First-principles data

GeHf3O8 in Cmmm
functional: DFT (PBEsol)
density: 8.775 g/cm³
mean distance to the nearest neighbour: 1.980 Å
lattice constant a: 6.659 Å
lattice constant b: 6.682 Å
lattice constant c: 6.261 Å
mean distance from the Hf site to its 6 nearest neighbours: 2.071 Å

CoZnOSe in P3m1
functional: DFT (PBEsol)
density: 5.798 g/cm³
mean distance to the nearest neighbour: 2.064 Å
lattice constant a: 3.485 Å
lattice constant c: 5.970 Å
mean distance from the Se site to its 4 nearest neighbours: 2.369 Å

Li2HgSi2O6 in R-3, No. 148
functional: DFT (PBE)
density: 4.130 g/cm³
mean distance to the nearest neighbour: 1.726 Å
lattice constant a: 5.345 Å
mean distance from the Hg site to its 6 nearest neighbours: 2.419 Å

K2AgSbCl6 in Fm-3m, No. 225
functional: DFT (PBEsol)
density: 3.011 g/cm³
mean distance to the nearest neighbour: 2.831 Å
lattice constant a: 10.47 Å
mean distance from the K site to its 12 nearest neighbours: 3.702 Å

GeSnO3 in Pm-3m, No. 221
functional: DFT (PBE)
density: 5.959 g/cm³
mean distance to the nearest neighbour: 2.196 Å
lattice constant a: 4.055 Å
mean distance from the Ge site to its 12 nearest neighbours: 2.868 Å

Cd3Se2Te in P-3m1
functional: r2SCAN meta-GGA
density: 6.977 g/cm³
mean distance to the nearest neighbour: 2.887 Å
lattice constant a: 4.103 Å
lattice constant c: 10.16 Å
mean distance from the Cd site to its 6 nearest neighbours: 2.914 Å

WMo2VS8 in Pm, No. 6
functional: r2SCAN+D3(BJ)
density: 5.299 g/cm³
mean distance to the nearest neighbour: 2.382 Å
lattice constant a: 5.703 Å
lattice constant b: 3.190 Å
lattice constant c: 11.83 Å
β of the conventional cell: 95.78 °

Pt2Co2GeSi3 in Pm, No. 6
functional: DFT (PBE)
density: 9.950 g/cm³
mean distance to the nearest neighbour: 2.319 Å
lattice constant a: 5.344 Å
lattice constant b: 3.434 Å
lattice constant c: 6.046 Å
β of the conventional cell: 90.64 °

AlB3P4 in Amm2, No. 38
functional: rVV10
density: 2.047 g/cm³
mean distance to the nearest neighbour: 1.941 Å
lattice constant a: 3.369 Å
lattice constant b: 14.71 Å
lattice constant c: 12.00 Å
mean distance from the P site to its first shell of neighbours: 1.954 Å

ordered AlP0.25As0.75 in P-43m, No. 215, +1% uniaxial deformation along [001]
functional: DFT (PBEsol)
density: 3.378 g/cm³
mean distance to the nearest neighbour: 2.418 Å
shortest distance from Al to its first shell of neighbours: 2.396 Å
longest distance from Al to its first shell of neighbours: 2.454 Å
mean transverse strain: -0.333 %

fluorite-type barium chloride, +0.5% uniaxial deformation along [001]
functional: DFT (PBEsol)
density: 3.636 g/cm³
mean distance to the nearest neighbour: 3.137 Å
shortest distance from Cl to its first shell of neighbours: 3.137 Å
longest distance from Cl to its first shell of neighbours: 3.137 Å
mean transverse strain: -0.141 %
measured: unstrained BaCl2 (Pnma): density 3.9 g/cm³ (298 K)

TaNbAsSb in Pc
functional: DFT (PBE)
density: 9.962 g/cm³
mean distance to the nearest neighbour: 2.680 Å
lattice constant a: 5.102 Å
lattice constant b: 5.111 Å
lattice constant c: 6.537 Å
β of the conventional cell: 113.0 °

HfZrGe2O8 in Pmm2
functional: DFT (PBEsol)
density: 7.191 g/cm³
mean distance to the nearest neighbour: 1.943 Å
lattice constant a: 3.358 Å
lattice constant b: 3.489 Å
lattice constant c: 10.70 Å
mean distance from the Ge site to its 4 nearest neighbours: 1.908 Å

V3MoSe8 in P-6m2, No. 187
functional: rVV10
density: 5.764 g/cm³
mean distance to the nearest neighbour: 2.536 Å
lattice constant a: 3.371 Å
lattice constant c: 25.77 Å
mean distance from the V site to its 6 nearest neighbours: 2.525 Å

Cu2GaAlO4 in Pc
functional: DFT (PBEsol)
density: 5.289 g/cm³
mean distance to the nearest neighbour: 1.839 Å
lattice constant a: 5.369 Å
lattice constant b: 6.387 Å
lattice constant c: 5.269 Å
β of the conventional cell: 90.42 °

Zr2Si3C3Sn2 in P3m1, No. 156
functional: rev-vdW-DF2
density: 5.433 g/cm³
mean distance to the nearest neighbour: 2.144 Å
lattice constant a: 3.194 Å
lattice constant c: 18.69 Å
mean distance from the Zr site to its first shell of neighbours: 2.845 Å